DFT results

Q: What does r2SCAN+rVV10 give for orthorhombic Ni23Ge6Se4 in C222, orthorhombic (rich: Ni)?
A: The surface energy γ of the lowest-energy face in its most stable termination at the nickel-rich limit is 0.05 J m-2 and the electron work function for the energetically most favorable surface orientation and termination in the nickel-rich limit is 4.80 eV.